[r²SCAN] LaSiGeTaO8 (100) (I-4m2), 10.4 Å thick: CBM depth below vacuum = 4.10 eV
[CHGNet 0.3.0 (machine-learned potential)] hexagonal tantalum heminitride (10-10) (P-31m), 9.1 Å thick: surface energy γ = 1.62 J m⁻²